Calculated properties

According to LAK on r²SCAN geometries, an O atom (bonded to 2 Ga and 1 Zn; 2.87 Å from the defect) at an O vacancy (charge 0; the missing O was bonded to 3 In and 1 Ga; nearest metals Ga at 1.4 Å, In at 1.9 Å, In at 2.2 Å, In at 2.6 Å and Ga at 3.4 Å) in amorphous InGaZnO4 (remark: such values missed their lab check; a learned potential made the glass) has a ¹⁷O C_Q of 5.33 MHz.